4H polytype of SiC (P6₃mc) with sulfur substituted for 2.78% of its carbon atoms (1.3×10²¹ dopants per cm³), periodic array of neutral dopants, site beside 4 Si (hexagonal), at the undoped r2SCAN lattice, site symmetry m | r2SCAN (remark: not checked against measurements; another form is close in energy, and other methods may prefer it) | average distance from S to its nearest neighbors: 2.231 Å | shortest distance from S to an atom in its first coordination shell: 2.158 Å | maximum nearest-neighbour distance of S: 2.442 Å | displacement Δr of S relative to the host lattice site: 0.08 Å | ⟨dNN⟩ of the replaced atom in the pure host: 1.886 Å | mean lattice strain Δa/a on cell relaxation: 0.495 %